## N in place of C in a stack of (001) monoclinic HfO2 between (001) Ti3AlC electrodes, N = 7.5×10¹³ cm⁻², inside the electrode at 2.1 Å from interface 1, first shell of 6 Ti
LAK results
remark: one site in one model; not checked against measurements
formation energy at the electrode's Fermi level (against N2 molecules and graphite): -1.96 eV

## Ag (Fm-3m), free-standing 1.31 nm diameter [100] nanowire, 32 atoms per repeat, 300 K, current along the wire
PBEsol on rescaled r²SCAN geometries results
remark: not checked against measurements
ballistic conductance: 13.7 G₀
area-normalized ballistic conductance: 0.806 ×10¹⁵ S/m²
ballistic conductance per unit area normalised by its bulk value: 0.926
σ/σ_bulk in the constant relaxation time approximation with τ = τ_bulk: 0.662

## electron-attachment-induced cleavage of vapor-phase SeHBr into neutral SeBr and the atomic hydrogen anion
CCSD(T)//ωB97X-D3(BJ) results
remark: not checked against measurements
thermochemical onset at 0 K: 2.27 eV

## one V atom on a free-standing octahedral (1T) HfSe2 monolayer missing one Se atom from the upper face and a nearest Se atom from the lower face, adatom at its adsorption site, supercell with 46 sheet atoms
r²SCAN+rVV10 results
remark: the spin state depends on the k-mesh
absolute HOMO level on the vacuum scale, atom side: -4.73 eV
absolute LUMO level on the vacuum scale, atom side: -4.59 eV

## clean NiAl(110) surface, F atom (bonded to Mo; F-Mo 1.85 Å) of intact adsorbed MoF6, adsorbate coverage of 1.08 per nm²
RPBE ΔSCF on r²SCAN+rVV10 geometries results
remark: not checked against measurements; partly dissociated, with a bond stretched by over 18%
F 1s XPS chemical shift referenced to F bonded to Mo in the free MoF6 molecule after addition of the adsorbate-free surface's work function: -4.41 eV

## HF adsorbed on the clean Ta(110) surface, coverage 0.81 per nm², reacted: split into F (on Ta) and H (on Ta), 1 F-H bond opened
vdW-DF2 results
remark: the same calculation in r2SCAN+rVV10 missed its lab check; other products may be lower
energy of reactive adsorption from the gas phase, negative for exothermic adsorption: -2.87 eV

## Pt (111), bare, MoCl5 adsorbed on a full inhibitor layer of ethanol (bound by EtOH → C2H5O* + ½ H2; 4.2 per nm²), 1.67 nm² surface unit cell
transition-state theory on optB88-vdW//r²SCAN+rVV10 results
remark: not checked against measurements; the reference layer relaxed to a lower form; with estimated vibrations
Arrhenius activation energy for molecular desorption (400 °C): 0.84 eV
log10 of the first-order rate constant for molecular desorption in s⁻¹ at 250 °C: 10.1
log10 of the first-order rate constant for molecular desorption in s⁻¹ at 400 °C: 11.9
log10 of the first-order rate constant for molecular desorption in s⁻¹ at 550 °C: 13.0

## amorphous SiO2 with 4.1 OH/nm², band of the bend of OH bonded to Si (mixed with the Si-O stretch of OH bonded to Si; motion of the slab's own bonds; the lower in wavenumber of 2 such; one mode per cell) at the reacting site before the step O-H* + SiMe3Cl → O-SiMe2Cl* + CH4, 1.5 nm² supercell
GGA-PBEsol results
remark: not checked against measurements; one small patch, and a learned potential made the glass; less sure, as it couples to atoms that were held
infrared intensity I⊥ (per cell, field perpendicular to the surface plane): 21 km/mol

## rutile cell of 8 TiO2 formula units with 2 Ti replaced with Al and 1 O atom removed, lowest arrangement found, (110) film strained 50% of the way to the lattice of MoO2, space group Cm, the ideal rutile cell's axes a ≤ b, single domain at 0 K and fixed strain
r²SCAN+rVV10 with PBEsol's Born charges and ε∞ results
remark: this method missed its lab check; the cell is polar, so this may be a frozen ferroelectric's response; undoped rutile TiO2 comes out much too soft
minimum principal static relative permittivity: 38.3
intermediate principal component of the diagonalized static dielectric tensor: 47.7
largest principal component of the total (electronic + ionic) static dielectric tensor: 96.0

## gaseous AlHF2, name: difluorohydridoaluminium
ωB97X-D3(BJ) results
distance between Al and H: 1.557 Å
centre-to-ligand Al–F distance: 1.645 Å
F–Al–F angle: 118 degrees
angle subtended at Al by F and H: 121 degrees

## gallium zinc oxide (amorphous, 1 Ga per 2 Zn), O atom (bonded to 2 Ga and 1 Zn; 3.87 Å from the defect) at an O vacancy holding two H (charge +2; as one H on metal and a hydroxyl; the missing O was bonded to 2 Ga and 1 Zn; nearest metals Ga at 1.8 Å, Ga at 1.9 Å, Zn at 2.3 Å, Zn at 2.7 Å and Zn at 3.6 Å)
HSE06 on r²SCAN geometries results
remark: such values missed their lab check; a learned potential made the glass
C_Q (e²qQ/h) of ¹⁷O: 5.85 MHz

## Al substituting for Zr in amorphous Ni50Zr50, arithmetic mean over sites
RPBE on r²SCAN geometries results
remark: not checked against measurements; a learned potential made the glass; only 2 sites gave a value; sites were chosen for an easy hop of the host's atom
barrier to jump into a neighbouring Zr vacancy: 0.32 eV

## an NbOI2-type monolayer of NbOBr2, at +4% strain along the metal-oxygen chain axis with the other axis held, uniform polarization reversal at fixed lattice, s is the path length over all atoms
r²SCAN+rVV10 results
remark: not checked against measurements
energy relative to the start at s = 0.11 Å: 18.4 meV per 8-atom cell
energy relative to the start at s = 0.18 Å: 95.5 meV per 8-atom cell
energy relative to the start at s = 0.27 Å: 178.30 meV per 8-atom cell
energy relative to the start at s = 0.41 Å: 52.7 meV per 8-atom cell
energy relative to the start at s = 0.51 Å: 25.5 meV per 8-atom cell

## zinc-blende InP (F-43m), Be on In's site next to interstitial H, charge 0, C3v symmetry, local vibrational mode: the 2nd highest of 7 found about its light atoms, 2-fold degenerate
HSE06 at r²SCAN's lattice results
remark: further local modes may be missing
harmonic frequency calculated in the 64-atom host supercell with one k-point: 565 cm^-1

## InGaZnO4 (amorphous, low density, 4.75 g/cm³), H atom (neighbours Zn at 1.80 Å (which has 3 O), In at 1.95 Å (5 O), Zn at 2.07 Å (3 O); nearest O at 2.66 and 2.77 Å; H at 2.17 Å) at an O vacancy holding two H (charge +1; as two H on metals; the missing O was bonded to 1 In and 3 Zn; nearest metals Zn at 1.8 Å, In at 2.0 Å, Zn at 2.1 Å, Zn at 3.0 Å and Zn at 3.1 Å)
r²SCAN results
remark: a learned potential made the glass; the structure isn't a minimum in HSE06; this form is never the stable one in HSE06
s-orbital spin population in the atom's PAW sphere: 0.043 electrons

## gas-phase ligand exchange between MoOCl4 and Si2H6 to form MoH(O)Cl3 and SiH3SiH2Cl
ωB97X-D3(BJ) results
activation entropy at 298 K and 1 bar relative to the separated reactants on the singlet surface: -160.3 J/(mol K)
zero-point vibrational energy contribution to the enthalpy of activation from separated reactants along the singlet path: 6.2 kJ mol⁻¹

## the gas-phase reaction Nb(N(CH3)2)5 → Nb(CH3NCH2)(N(CH3)2)3 + HN(CH3)2
transition-state theory on ωB97M-V//PBE0-D3(BJ) with Lindemann falloff results
remark: this method missed its lab check on main-group rates
log10 of the rate constant in s⁻¹ at 300 °C in 100 Pa of N2: 1.4

## C dangling bond (backed by three Si) with added OH near the interface of SiO2 on the polar faces of 4H-SiC, d = 1.0 Å into 4H-SiC, interface 2: SiO2/C-face 4H-SiC(000-1)
HISS results
remark: one site in one model; the site was built around H, so may be tight; a lower structure may be missing; not checked against measurements
binding energy (positive if bound) relative to a free OH radical, charge 0 before and after: 3.00 eV
binding energy (positive if bound) relative to a free OH radical (Fermi level at the VBM of 4H-SiC): 3.00 eV
binding energy (positive if bound) relative to a free OH radical (Fermi level at mid-gap of 4H-SiC): 3.00 eV
binding energy (positive if bound) relative to a free OH radical (Fermi level at the CBM of 4H-SiC): 1.52 eV

## amorphous Al2O3 substrate (OH density 7.2/nm²) after the Ru(EtCp)2 precursor chemisorbs on O-H* and loses one ligand as EtCpH to leave O-Ru(EtCp)*, reaction Ru(EtCp)* + H2 → RuH(EtCp)* + H* (with that H on an atom that held the fragment), 1.11 nm² surface unit cell
HSE06-D3(BJ)//r²SCAN+rVV10 results
remark: not checked against measurements; one patch of a glass that a learned potential made; the slab has a lower form
ΔE‡ relative to the separated reactants: 0.69 eV
energy change of reaction from isolated reactants to adsorbed products: -0.01 eV

## gas-phase dissociative electron attachment e⁻ + InMeF(dmp) → InMeF⁻ + dmp, dmp: 3-dimethylaminopropyl
PBE0-D3(BJ)//ωB97X-D3(BJ) results
remark: not checked against measurements
thermochemical onset at 0 K: 1.37 eV

## amorphous In2O3, In atom (neighbours O at 2.11, 2.14, 2.20, 2.20 and 2.23 Å; H at 1.90 Å; nearest metal In at 3.11 Å; 1.9 Å from the defect) at interstitial H (charge -1; as H on metal; nearest metals In at 1.9 Å, In at 2.0 Å, In at 2.8 Å, In at 2.8 Å and In at 3.3 Å)
HSE06 ΔSCF on r²SCAN geometries results
remark: not checked against measurements; a learned potential made the glass; usually not the lowest form at this charge; without the cell's charged background, about 0.2 eV higher per unit of positive charge
In 3d core-level shift (CLS) from the mean In binding energy in the pristine film: -0.41 eV

## amorphous HfO2 with a surface F density of 6.7 nm⁻², butanethiol adsorbed, 1.19 nm² surface unit cell, gas-phase pressure of 10 Pa
transition-state theory on rev-vdW-DF2//r²SCAN+rVV10 results
remark: not checked against measurements; includes a rearrangement of the surface; one patch of a glass that a learned potential made; the slab has a lower form
common logarithm of the fraction of sites occupied by the intact molecule at equilibrium at 250 °C, disregarding reactions: -3.5

## Si, substitutional Sn, charge 0, atom: Si with 3 Si at 2.34 Å and 1 Sn at 2.53 Å, 2.5 Å from the defect
HSE06 ΔSCF on r²SCAN geometries results
remark: such values missed their lab check; one k-point can split like atoms by about 0.3 eV; the frozen core may make Si's shifts 10 to 20% too large
Si 2p core-level shift relative to the perfect crystal: -0.16 eV

## Cl⁺ elimination from TaCl4I⁺ in vacuum to yield TaCl3I
ωB97M-V//ωB97X-D3(BJ) results
remark: not checked against measurements
dissociation energy (T = 0 K): 7.32 eV

## slab model of the tetragonal ZrO2 (101) surface (P42/nmc, free-standing, 6 cation layers), indexed to lattice parameters 3.6, 3.6 and 5.2 Å, clean slab, each 45 Å² surface cell containing 1 O vacancy and 2 Gd on second-cation-layer Zr sites
r²SCAN+rVV10 results
remark: not checked against measurements; the k-mesh can miss a band edge; 4f levels left out
ionisation energy I for the face near the dopant sites: 6.07 eV
IP (far surface): 7.14 eV
electron affinity χ on the dopant side: 2.00 eV
electron affinity χ on the far side of the film: 3.07 eV
theoretical bandgap (counting any surface states): 4.07 eV

## SiCl2SiCl3(ads) on Si-terminated t-MoSi2(112) (O precoverage = 9.7 nm⁻²), 1.24 nm² surface supercell
RPBE//rev-vdW-DF2 results
remark: the same calculation in rev-vdW-DF2 missed its lab check on clean surfaces; the surface itself rearranges; the layer rearranges into a lower form than its reference; the layer has a lower arrangement that the search missed; the search may have missed a lower arrangement of the layer; may include a further rebuilding of the surface
ΔE_form with HCl, SiH4 and H2 gases as the energy reference: -3.39 eV
E_ads − E_ads(clean surface), positive if weaker: 0.38 eV

## atomic H adsorbate/W(110) system
rev-vdW-DF2 results
remark: this method missed its lab check
formation energy E_f with respect to gaseous H2: -0.73 eV

## indium zinc oxide (amorphous, 1 In per 1 Zn), Zn atom (bonded to 4 O; 3.06 Å from the defect) at an O vacancy holding two H (charge +2; as one H on metal and a hydroxyl; the missing O was bonded to 4 In; nearest metals In at 1.9 Å, In at 2.2 Å, In at 2.3 Å, In at 2.3 Å and Zn at 3.5 Å)
HSE06 on r²SCAN geometries results
remark: such values missed their lab check; a learned potential made the glass
QCC C_Q for Zn-67: -25.6 MHz

## dissociation of adsorbed SiBrI into SiI* and Br* on Si-terminated NbSi2(10-12)
harmonic transition-state theory on r²SCAN+rVV10//rev-vdW-DF2 results
remark: the same calculation in rev-vdW-DF2 missed its lab check on barriers
log10 kf(200 °C) in s⁻¹: 10.3
log10 kf(300 °C) in s⁻¹: 10.7
log10 kf(400 °C) in s⁻¹: 10.9

## formation of CHCHCHC* and C* from CCHCHCHC* on the Si/Ti termination of C54-TiSi2(131) (cell axes ordered a < b < c)
harmonic transition-state theory on rev-vdW-DF2 results
remark: this method missed its lab check on barriers
log10 kf(200 °C) in s⁻¹: -4.6
log10 kf(300 °C) in s⁻¹: -1.5
log10 kf(400 °C) in s⁻¹: 0.7

## GeAsSe (Pnna, #52), Co interstitial
r²SCAN+rVV10 with HSE06 band edges results
remark: a lower state may be missing; a charge may not be stable
zero-phonon line (ZPL) for hole capture at q = 0: 1.62 eV
reorganization energy for hole capture by the q = 0 defect: 0.98 eV
spectral width of the emission at T = 300 K (h⁺ capture, initial q = 0): 0.53 eV

## polar o-HfO2 co-doped on the cation sublattice with Sc (9.38%) and P (9.38%), zero stress, one Hf26Sc3P3O64 special quasirandom structure (SQS)
LDA results
direction-averaged clamped-strain static permittivity: 21.2
εaa(0) at fixed strain, a being the long axis: 19.4
constant-strain static dielectric constant, b-axis component: 21.6
static dielectric tensor component ε33 at fixed strain, with 3 along the polar axis c: 22.5